Calculated properties

[DFT-r2SCAN] Sc3Hf2NbN6 (C2/m): ratio of absorption cross-section to particle volume for a small sphere suspended in water at wavelengths of 400 to 700 nm = 44 μm²/μm³, ratio of absorption cross-section to particle volume for a small sphere suspended in water at wavelengths of 700 to 1350 nm = 4.3 μm²/μm³
[DFT-r2SCAN] Hf3SiO8 (I-42m): m*_DOS (electrons) = 3.2 m_0, electron effective density of states (Nc) at 300 K = 1.4e+20 per cm³, energy separation to the next conduction band = 0.00 eV, effective hole mass = 2.9 m_0, m*_DOS,h = 4.7 m_0, N_v at 300 K = 2.5e+20 per cm³
[r2SCAN+rVV10] CaSnSiS4 (P21/m): convex hull distance ΔE_hull = 55 meV per atom, cohesive energy = 4.40 eV atom⁻¹, mass density = 3.27 g/cm³, energy of formation including the spin-orbit interaction = -1.141 eV atom⁻¹
[DFT-r2SCAN] ordered YPt2Ga1.5Al0.5 (P-4m2): product of resistivity and electron mean free path along the least favourable axis = 34.8 ×10⁻¹⁶ Ω m²